DFT results

third transition state in the aqueous cleavage of the Si-P bond of SiH2(OH)-PH2 (a cluster model of phosphorus-doped silicon) by OH⁻ with N(CH3)4⁺, 3 further explicit waters, etchant at 1 mol/L, its parts already together, associative path; at this point: H transfer by B3LYP-D4/C-PCM -> Si-P distance (bond to the leaving group) 4.111 Å, magnitude of the imaginary frequency 1192 cm-1